{"formula": "ordered NbAs0.5P0.5", "sg": "P-6m2", "xc": "r2SCAN", "average DOS within approximately ±0.2 eV of the Fermi level [states/eV per atom]": 0.203, "mean magnitude of the group velocity on the Fermi surface [10⁵ m/s]": 3.398}
{"formula": "ScBi2SbS6", "sg": "R3m", "xc": "PET-OMAD-S+D3(BJ) (machine-learned potential)", "formation energy from the elements [eV/atom]": -0.84}
{"formula": "Mg3Zn2CdO6", "sg": "P31m", "xc": "PBEsol+U", "modulus of rigidity (Hill average) [GPa]": 38.40, "polycrystalline Young's modulus (Hill) [GPa]": 104.5, "c11 [GPa]": 180.8, "c12 [GPa]": 105.6, "c13 [GPa]": 96.36}
{"formula": "YScIn4N6", "sg": "Cm", "xc": "r2SCAN", "conduction-band effective mass [m_0]": 0.34}
{"formula": "YAlGa2N4", "sg": "Cm", "xc": "PBE", "formation energy from the elements [eV/atom]": -0.60}
{"formula": "Ta2NbN3", "sg": "P3", "xc": "r2SCAN", "mean atomic volume [Å³/atom]": 11.4}
{"formula": "Bi2SeTe2", "case": "nanosheet", "xc": "PBEsol", "⟨dNN⟩ [Å]": 3.037, "thickness excluding van der Waals radii [Å]": 7.202, "length of lattice vector a [Å]": 4.264, "Bi-site bond length averaged over the 6 nearest neighbours [Å]": 3.050}
{"formula": "CoRu", "sg": "Cmme", "case": "in the unit cell of CoFe", "xc": "PBEsol", "magnetic moment [Bohr magnetons per atom]": 0.88}